Calculated properties

At the DFT (PBEsol) level, Nb_3/NH-TiN(111) (full NH layer on the next N sites) (lowest total energy among the structures sampled, no cluster-surface reaction) (remark: the same calculation in r2SCAN+rVV10 missed its lab check; rests on an intact structure that is metastable against reacting with the surface; an idealized termination) shows an energy released per atom when isolated adatoms aggregate into the cluster (positive if exothermic) of 0.29 eV, an E<sub>detach</sub> (one atom to an isolated adatom) of 0.56 eV and a formation energy per atom relative to the bulk metal of 1.66 eV.
According to r2SCAN+rVV10, Ru_5 cluster on the clean GaN(10-10) surface (lowest total energy among the structures sampled, no cluster-surface reaction) (remark: this method missed its lab check; the intact adatom is only metastable; a larger cell may hold a lower, longer shape) has an energy released per atom when isolated adatoms aggregate into the cluster (positive if exothermic) of 1.57 eV and an E<sub>detach</sub> (one atom to an isolated adatom) of 2.34 eV.
According to DFT (PBEsol), 2-atom Mg nucleus on a Ti(0001) substrate (lowest total energy among the structures sampled, no cluster-surface reaction) (remark: the same calculation in r2SCAN+rVV10 missed its lab check; the program warned about an electronic state; the slab's magnetism may be an artefact) has an energy released per atom when isolated adatoms aggregate into the cluster (positive if exothermic) of 0.01 eV, an E<sub>detach</sub> (one atom to an isolated adatom) of 0.02 eV, a formation energy per atom relative to the bulk metal of -0.43 eV and a binding energy per atom relative to free atoms (positive = bound) of 2.15 eV.
At the DFT (PBEsol) level, a 3-atom Bi cluster on Rh(111) (lowest form found, unreacted with the surface) (remark: the same calculation in r2SCAN+rVV10 missed its lab check) shows an energy released per atom when isolated adatoms aggregate into the cluster (positive if exothermic) of 0.00 eV, an E<sub>detach</sub> (one atom to an isolated adatom) of -0.03 eV and a binding energy per atom relative to free atoms (positive = bound) of 4.65 eV.
According to HSE06+D3(BJ)//r2SCAN+rVV10, a 2-atom Ni cluster on hydroxylated monoclinic HfO2(-111), with 2.3 terminal OH and 2.3 bridging OH per nm² (lowest form found, unreacted with the surface) (remark: the same calculation in r2SCAN+rVV10 missed its lab check) has an energy released per atom when isolated adatoms aggregate into the cluster (positive if exothermic) of 0.35 eV, an E<sub>detach</sub> (one atom to an isolated adatom) of 0.70 eV and a binding energy per atom relative to free atoms (positive = bound) of 2.36 eV.
At the r2SCAN+rVV10 level, a cluster of 3 Pt atoms on the 2×1-reconstructed Si(100) surface with one H adsorbed on each dimer atom (lowest energy found, reactions with the surface allowed) (remark: this method missed its lab check; an atom lies within the surface; it reacts with the surface, and a lower structure may well be missing) shows an energy released per atom when isolated adatoms aggregate into the cluster (positive if exothermic) of 0.33 eV and a formation energy per atom relative to the bulk metal of 0.38 eV.
According to rev-vdW-DF2, a 2-atom Fe cluster on monolayer MoTe2 (lowest form found, unreacted with the surface) (remark: the same calculation in r2SCAN+rVV10 missed its lab check; an atom lies within the surface; includes the cost of raising sunken adatoms to the surface; rests on an intact structure that is metastable against reacting with the surface) has an energy released per atom when isolated adatoms aggregate into the cluster (positive if exothermic) of -1.01 eV and an E<sub>detach</sub> (one atom to an isolated adatom) of -2.03 eV.
At the DFT (PBEsol) level, Mn_4 cluster on the clean RuO<sub>2</sub>(110) surface (lowest total energy among the structures sampled, no cluster-surface reaction) (remark: the same calculation in r2SCAN+rVV10 missed its lab check; rests on an intact structure that is metastable against reacting with the surface; the slab's magnetism may be an artefact) shows an energy released per atom when isolated adatoms aggregate into the cluster (positive if exothermic) of 0.15 eV, an E<sub>detach</sub> (one atom to an isolated adatom) of 0.22 eV, a binding energy per atom relative to free atoms (positive = bound) of 4.12 eV and an E<sub>frag</sub> (2 + 2 atoms, fragments adsorbed) of 0.17 eV.
At the DFT (PBEsol) level, Nb_6 on the (101) face of α-cristobalite SiO<sub>2</sub>, single silanol number 4.9 OH/nm² (lowest total energy among the structures sampled, no cluster-surface reaction) (remark: the same calculation in r2SCAN+rVV10 missed its lab check; rests on an intact structure that is metastable against reacting with the surface) shows an energy released per atom when isolated adatoms aggregate into the cluster (positive if exothermic) of 4.02 eV, a formation energy per atom relative to the bulk metal of 2.64 eV, an E<sub>frag</sub> (4 + 2 atoms, fragments adsorbed) of 5.52 eV and an E<sub>frag</sub> (3 + 3 atoms, fragments adsorbed) of 5.49 eV.
According to r2SCAN+rVV10, a 6-atom Fe cluster on Ir(111) (lowest form found, unreacted with the surface) (remark: this method missed its lab check; the program warned about an electronic state; its magnetic state differs between methods) has an energy released per atom when isolated adatoms aggregate into the cluster (positive if exothermic) of 0.14 eV, an E<sub>detach</sub> (one atom to an isolated adatom) of 0.20 eV, a formation energy per atom relative to the bulk metal of 0.23 eV, a binding energy per atom relative to free atoms (positive = bound) of 4.65 eV, an E<sub>frag</sub> (4 + 2 atoms, fragments adsorbed) of 0.42 eV and an E<sub>frag</sub> (3 + 3 atoms, fragments adsorbed) of 0.44 eV.
At the DFT (PBEsol) level, a 4-atom Co cluster on bare hexagonal La<sub>2</sub>O<sub>3</sub>(0001) (lowest total energy among the structures sampled, no cluster-surface reaction) (remark: the same calculation in r2SCAN+rVV10 missed its lab check) shows an energy released per atom when isolated adatoms aggregate into the cluster (positive if exothermic) of 2.09 eV, an E<sub>detach</sub> (one atom to an isolated adatom) of 2.67 eV, a formation energy per atom relative to the bulk metal of 2.00 eV, a binding energy per atom relative to free atoms (positive = bound) of 3.82 eV and an E<sub>frag</sub> (2 + 2 atoms, fragments adsorbed) of 3.04 eV.
At the DFT (PBEsol) level, 3-atom Mg nucleus on a Ta(110) substrate (lowest total energy among the structures sampled, no cluster-surface reaction) (remark: the same calculation in r2SCAN+rVV10 missed its lab check) shows an energy released per atom when isolated adatoms aggregate into the cluster (positive if exothermic) of -0.02 eV, an E<sub>detach</sub> (one atom to an isolated adatom) of -0.04 eV, a formation energy per atom relative to the bulk metal of -0.41 eV and a binding energy per atom relative to free atoms (positive = bound) of 2.13 eV.
According to HSE06+D3(BJ)//r2SCAN+rVV10, Mg_4 cluster on uncovered β-Si<sub>3</sub>N<sub>4</sub>(0001) (lowest total energy among the structures sampled, no cluster-surface reaction) (remark: the same calculation in r2SCAN+rVV10 missed its lab check; the intact adatom is only metastable; the surface is metastable, as it has a lower form) has an energy released per atom when isolated adatoms aggregate into the cluster (positive if exothermic) of -0.06 eV.
At the r2SCAN+rVV10 level, a 6-atom Sn cluster on bare Ge(100), with buckled dimers (p(2×2)) (lowest form found, unreacted with the surface) (remark: this method missed its lab check; a larger cell may hold a lower, longer shape; rests on an intact structure that is metastable against reacting with the surface; the flat form isn't level) shows an energy released per atom when isolated adatoms aggregate into the cluster (positive if exothermic) of 0.35 eV, an E<sub>detach</sub> (one atom to an isolated adatom) of 0.27 eV, a binding energy per atom relative to free atoms (positive = bound) of 3.54 eV, an E<sub>frag</sub> (4 + 2 atoms, fragments adsorbed) of -0.10 eV and an E<sub>frag</sub> (3 + 3 atoms, fragments adsorbed) of -0.17 eV.
At the r2SCAN+rVV10 level, a 3-atom silver cluster on the bare (110) surface of rutile TiO<sub>2</sub> (lowest total energy among the structures sampled, no cluster-surface reaction) (remark: this method missed its lab check; depends on the slab's thickness) shows an energy released per atom when isolated adatoms aggregate into the cluster (positive if exothermic) of 0.90 eV, an E<sub>detach</sub> (one atom to an isolated adatom) of 1.21 eV, a formation energy per atom relative to the bulk metal of 1.19 eV and a binding energy per atom relative to free atoms (positive = bound) of 1.98 eV.
According to DFT (PBEsol), 5-atom Mn nucleus on a Pt(111) substrate (lowest total energy among the structures sampled, no cluster-surface reaction) (remark: the same calculation in r2SCAN+rVV10 missed its lab check) has an energy released per atom when isolated adatoms aggregate into the cluster (positive if exothermic) of 0.00 eV, an E<sub>detach</sub> (one atom to an isolated adatom) of 0.04 eV, a binding energy per atom relative to free atoms (positive = bound) of 4.37 eV and an E<sub>frag</sub> (3 + 2 atoms, fragments adsorbed) of 0.12 eV.